Computed values

Formula	Symmetry	Method	Result
Cs1 O8 Ru2	R-3m	r²SCAN	magnetisation μ_0M 0.057 T; spin polarization P at the Fermi energy 100 %
Sr2ZnSi3	Fmmm	r²SCAN	Sr-4d N(E_F) per eV per Sr atom 0.67; Zn-3d N(E_F) per eV per Zn atom 0.012; Si-3p N(E_F) per eV per Si atom 0.21
GdWO4I	C2/m	r²SCAN	mean atomic volume 19 Å^3/atom
B6 Ir12 Sr1	R-3m	r²SCAN	mean Bader basin volume V_Bader of Sr 17.1 Å3; mean Bader basin volume V_Bader of Ir 15.9 Å3; mean Bader basin volume V_Bader of B 6.6 Å3
Ho2 Rh1 Si3	P6_3/mmc	r²SCAN	L* value 76; colour parameter a* 1; color parameter b* 4; CIELAB chroma 4
Ba1 F6 Si1	R-3m	r²SCAN	in-plane electron effective mass m*_ab 0.50 m_e; m_e*[001] 0.53 m_e
HCl	Cmc21	r2SCAN+rVV10	conduction-band density-of-states effective mass 0.47 m_e; effective density of states for electrons at room temperature 8.1e+18 cm⁻³; ΔE to next CB 1.20 eV; effective mass (holes) 1.9 m_e; m_dh* 2.5 m_e; 300 K effective density of valence-band states N_V 1e+20 cm⁻³
B1 Ir1 La1 Rh2	P4/mmm	r²SCAN	rhodium site moment 0.18 μB; iridium site moment 0.09 μB